Calculated properties

According to PBE, LaBiAl2O6 [R32] has a formation energy of -2.65 eV atom⁻¹.